When an O monovacancy near the interface of ZnO(11-20) capped with amorphous Al$_2$O$_3$ (3.8 Å into the ZnO from interface 1, total charge +2, reaction: H in the O vacancy + H on a nearby anion → the vacancy + H2) is calculated with r2SCAN (remark: one path at one site in one model; not checked against measurements), the forward barrier height is 2.09 eV, the activation energy of the reverse reaction is 0.54 eV and the ΔE = E$_{final}$ − E$_{initial}$ is 1.55 eV. We ran PBEsol on r2SCAN+rVV10 geometries on free-standing GeO$_2$ in the rutile structure (P42/mnm, (100) slab, thickness = 6 cation layers) (2×2 cell, with 5 H2O taken up on each face per 51 Å² cell) (remark: the same calculation in r2SCAN+rVV10 missed its lab check) and found that its surface energy γ (mean of both faces, relative to the crystal and free H2O at 0 K) is -0.53 J m-2 and its binding energy per adsorbed H$_2$O relative to the pristine film (negative for favorable binding) is -0.989 eV. We ran r2SCAN on an O atom (bonded to 1 In and 3 Zn at 1.95 to 2.16 Å) in amorphous In-Ga-Zn oxide (In:Ga:Zn = 2:1:3) (defect-free, quenched sample 5) (remark: such values missed their lab check; a learned potential made the glass) and found that its ¹⁷O C_Q is 2.44 MHz and its quadrupolar asymmetry is 0.61. We ran DD-RSH-CAM on the Y$_\text{Bi}$ defect in rhombohedral bismuth telluride (remark: this method missed its lab check) and found that its only stable charge state is 0.00 e. When SiH(NMe2)3 adsorbed on hydroxylated bixbyite In2O3(111), with 3.4 bridging OH per nm² (coverage 0.56 per nm², intact) is calculated with rev-vdW-DF2//r2SCAN+rVV10 (remark: not checked against measurements; at best metastable, as a reacted form is lower in r2SCAN+rVV10), the ΔE$_{ads}$ (negative means binding) is -1.06 eV. When Zr at the Mo(110)/TaN(0001) coincidence interface with Ta-terminated WC-type TaN (one solute atom per 1.05 nm², matched at 15:14 surface cells, rotated by 0.4°, TaN strained by 1.4% and -0.7%) is calculated with PBEsol (remark: the same calculation in r2SCAN missed its lab check; an idealized interface, with no sites tried inside the TaN), the ΔW$_{sep}$ per solute atom (Rice-Wang), solute on the Mo fracture surface, negative for embrittlement is -1.10 eV. We ran HSE06//r2SCAN+rVV10 on one hydrogen atom adsorbed on a 1T-phase ZrS$_2$ monolayer (remark: the same calculation in r2SCAN+rVV10 missed its lab check on barriers; the program warned about an electronic state; may depend on the cell and k-mesh) and found that its activation energy for adatom hopping along the easiest direction is 0.695 eV. When rhenium grain-boundary diffusion along the CSL Σ5 (210)[001] symmetric tilt boundary in face-centred cubic rhodium is calculated with RPBE (remark: the same calculation in r2SCAN missed its lab check), the relative energy of substitutional Re, referenced to the most stable Re state there is 0.00 eV, the E(Re_Rh + V_Rh pair) − E(most stable Re state there) is 0.99 eV and the energy of the Re interstitial/interstitialcy relative to the lowest-energy Re configuration there is 1.09 eV.